formula; functional; electronic permittivity; ionic permittivity; refractive index; birefringence; reflectance below the gap; electronic polarisability [Å³ per formula unit]
C-type Sm₂O₃; DFT-r2SCAN; 3.92; 9.92; 1.98; 0.000; 0.108; 9.62